Simulation summary

Q: What does DD-RSH-CAM give for a C(O) center (next to 3 Al) in CaTi2O4-type Al₂MgO₄ (6.25% C doping) (remark: doubtful)?
A: The calculated max. energy gap near EF is 3.872 eV.

Task: estimate the DD-RSH-CAM result for CrLi₂Cl₄ [C2/c] (remark: not the ground state; doubtful).
Answer: calculated max. energy gap near EF 6.473 eV

Q: What does RS-DDH give for LiFrPo [P4/nmm]?
A: The calculated max. energy gap near EF is 2.170 eV and the calculated energy gap between occupied and unoccupied states is 2.170 eV.

Q: What does DD-r²SCANH give for Ti₂ZrO₆ [C2]?
A: The calculated max. energy gap near EF is 7.271 eV and the calculated energy gap between occupied and unoccupied states is 7.271 eV.

Q: What does DSH give for a neutral Cl vacancy in Ba2NiTe4O10Cl2 [P-1] (38-atom cell) (remark: doubtful)?
A: The calculated max. energy gap near EF is 3.865 eV.

Q: What does HSE06 hybrid DFT give for a neutral V(Al) center (site 2 of 2) in AlGaIn₂P₄ [Pm] (cell size N_atoms = 32) (remark: doubtful: the cell, or its vacuum, may be too small for this result)?
A: The calculated max. energy gap near EF is 1.629 eV.
Experiment gives undoped Al0.25Ga0.25In0.5P (alloy, F-43m) a band gap of 2.25 eV (disordered alloy, at direct-indirect crossover composition).

Q: What does HSE06 hybrid DFT give for As substituting for Bi in NaMnBi [P4/nmm] (1 in 8)?
A: The calculated max. energy gap near EF is 1.115 eV, the calculated energy gap between occupied and unoccupied states is 1.115 eV, the net spin magnetization integrated over the cell is 0.000 μ_B and the highest spin moment of any atom is 4.415 μ_B.

Task: estimate the HSE06+D3(BJ) result for an I(S) center (site 3 of 3) in PtHf₂S₆ [P3̄m1] (sublattice concentration 1/24).
Answer: calculated max. energy gap near EF 0.893 eV and calculated energy gap between occupied and unoccupied states 0.000 eV

Q: What does HSE06 hybrid DFT give for a S(N) center (next to 1 Al and 2 Si) in AlSrSiN₃ [P2₁] (sublattice concentration 1/24)?
A: The calculated max. energy gap near EF is 4.208 eV and the calculated energy gap between occupied and unoccupied states is 0.000 eV.

Task: estimate the HSE06 hybrid DFT result for a S(Sb) center (site 5 of 7) in Ga₅In₂Sb₇ [P1] (sublattice concentration 1/14).
Answer: calculated max. energy gap near EF 0.223 eV and calculated energy gap between occupied and unoccupied states 0.000 eV

Task: estimate the r²SCAN+rVV10 result for a neutral Ni(Re) center in Re₂NiO₈ [P3̄m1] (cell size N_atoms = 33).
Answer: calculated max. energy gap near EF 0.967 eV and calculated energy gap between occupied and unoccupied states 0.000 eV

Task: estimate the vdW-DF3-opt2 result for Bi substituting for Pb (site 1 of 4) in Pb7S6Te [R-3m] (4.76% Bi).
Answer: calculated max. energy gap near EF 0.387 eV and calculated energy gap between occupied and unoccupied states 0.000 eV

Task: estimate the HSE06 hybrid DFT result for an Ag(Hg) center in HgP₂ [P6₃/mmc] (12.5% Ag doping).
Answer: calculated max. energy gap near EF 0.237 eV and calculated energy gap between occupied and unoccupied states 0.000 eV

Q: What does rev-vdW-DF2 give for Mg substituting for Ga (site 4 of 4) in Ga4BNP4 [R3m] (1 in 12)?
A: The calculated max. energy gap near EF is 0.804 eV and the calculated energy gap between occupied and unoccupied states is 0.000 eV.

Q: What does DFT-LDA give for a neutral Hf(Ti) center (site 2 of 2) in Ti₂HfGeO₈ [Pm] (cell size N_atoms = 24)?
A: The calculated max. energy gap near EF is 3.078 eV and the calculated energy gap between occupied and unoccupied states is 3.078 eV.

Task: estimate the rSCAN result for a P(N) center (site 3 of 3) in AlIn₂Sc₃N₆ [P3̄m1] (sublattice concentration 1/18).
Answer: calculated max. energy gap near EF 1.324 eV and calculated energy gap between occupied and unoccupied states 1.324 eV

Task: estimate the HSE06 hybrid DFT result for Hg₅Mg₂Te₇ [Cm].
Answer: calculated max. energy gap near EF 0.355 eV and calculated energy gap between occupied and unoccupied states 0.355 eV

Q: What does HSE06 hybrid DFT give for Zn7S4Te3 [R3m]?
A: The calculated max. energy gap near EF is 1.146 eV and the calculated energy gap between occupied and unoccupied states is 1.146 eV.

Q: What does TM give for SrSiO₃ [Pna2₁]?
A: The calculated max. energy gap near EF is 4.198 eV and the calculated energy gap between occupied and unoccupied states is 4.198 eV.

Q: What does DD-PBE0+SOC give for a Ga(In) center (site 1 of 2) in HfIn₂MgO₆ [R3] (sublattice concentration 1/8)?
A: The calculated max. energy gap near EF is 4.975 eV and the calculated energy gap between occupied and unoccupied states is 4.975 eV.

Q: What does r²SCAN+D3(BJ)-ATM give for a Si(B) center (site 2 of 2) in CuB₄O₇ [Cmcm] (sublattice concentration 1/16)?
A: The calculated max. energy gap near EF is 3.970 eV and the calculated energy gap between occupied and unoccupied states is 0.000 eV.

Task: estimate the HSE06 hybrid DFT result for a neutral V(Sn) center in SnAl₂CdO₆ [R3] (cell size N_atoms = 40).
Answer: calculated max. energy gap near EF 2.047 eV, calculated energy gap between occupied and unoccupied states 0.538 eV, net spin magnetization integrated over the cell 4 μ_B and highest spin moment of any atom 0.660 μ_B

Q: What does DD-r²SCANH give for a neutral V(Y) center (site 2 of 3) in Y₄S₃O₄ [Amm2] (cell size N_atoms = 33)?
A: The calculated max. energy gap near EF is 1.490 eV, the calculated energy gap between occupied and unoccupied states is 1.013 eV, the net spin magnetization integrated over the cell is 1 μ_B and the highest spin moment of any atom is 0.180 μ_B.

Q: What does HSE06 hybrid DFT give for CsHgAlF6 [P312]?
A: The calculated max. energy gap near EF is 5.293 eV and the calculated energy gap between occupied and unoccupied states is 5.293 eV.